DFT results

PET-OMAD-S (machine-learned potential) gives SnGeSi4N8 in Pm, no. 6 (uniaxial [100] strain of +2.4%, laterally clamped) an E_strain of 4.965 meV/atom and a tension-positive uniaxial stress of 5.694 GPa.